Computed values

| compound | space group | system | experiment | method | theoretical smallest direct gap [eV] |
|---|---|---|---|---|---|
| rock-salt SrS | Fm3̄m | +3.6% (110) biaxial strain | unstrained SrS (NaCl structure, Fm-3m): smallest direct gap 4.83 eV (2 K, at X) | DFT (PBEsol) | 2.692 |
| MoSSe | P63mc | - | - | HSE06@PBE | 2.124 |
| rhombohedral ordered Rb₀.₅Na₀.₅F | R3̄m | - | - | DFT (PBE) | 5.571 |
| cubic WBa₃S₆ | Fm3̄m | - | - | HSE06 hybrid DFT | 0.747 |